r2SCAN molecular dynamics predicts that the recoil ejection of AlBr from the surface of clean Al(111) surface after addition of 3.6 Br/nm² (AlBr group with 6 Al–Al bonds to the solid and its Al at 2.35 Å below the outermost atom, launched as a whole with 2.862 eV along the outward normal, 0.83 nm² surface cell, T = 0 K, single trajectory) has a surface-normal KE of AlBr at 23.44 fs of 2.73 eV, a surface-normal KE of AlBr at 46.82 fs of 2.32 eV, a surface-normal KE of AlBr at 74.09 fs of 1.61 eV, a surface-normal KE of AlBr at 105.25 fs of 0.92 eV, a surface-normal KE of AlBr at 152 fs of 0.42 eV and a surface-normal KE of AlBr at 222.13 fs of 0.23 eV.